Formula; Space group; System; Method; Surface energy per unit area [J/m²]
Cu2Sb-type MnAlGe; P4/nmm; (001) surface; r²SCAN; 1.27
Mg2PtCu3; R-3m; (21-31) surface; r²SCAN; 1.48
(001)-oriented TaZrN3 surface; Cmcm, orthorhombic; -; PBEsol; 1.62
(211)-oriented A15 PtMo3 surface; -; -; r²SCAN; 2.82